First-principles data

Formula & Symmetry & Functional & BN–BAs mixing energy (F-43m endmembers as reference) [meV atom⁻¹] \\
\hline
B4As3N & P-43m & GFN1-xTB (tight binding) & 403.0 \\